First-principles data

We ran r²SCAN+rVV10 on r²SCAN geometries on (10-10) cleavage through a layer of substitutional Pt on Ta sites in TaN (P-6m2, No. 187) (WC-type, 1/4 Pt per primitive surface cell (2.95 per nm²), neutral, cleavage plane between layers spaced 1.70 Å, one side N-terminated, the other Ta-terminated) (remark: not checked against measurements; r2SCAN probably overstates the clean faces' magnetism) and found that its change in rigid work of separation per Pt atom relative to the pure crystal is -4.90 eV, its ideal cleavage strength (rigid separation, estimated at the opening where the r2SCAN stress peaks) is 44.1 GPa and its relative change in cohesive strength vs. the pure crystal (estimated at the r2SCAN peak-stress separation) is -32.1 %.